DFT results

We ran PBE+D3 on Al10P8SbAs (Pm, #6) (on the lattice of Ga10P8SbAs) and found that its hole mass (harmonic mean over directions) is 0.319 m_e.
Measurements on ScN (rock-salt, Fm-3m) find a smallest direct gap of 2.1 eV. When h-ScN is calculated with DFT-LDA, the calculated smallest direct gap is 0.947 eV.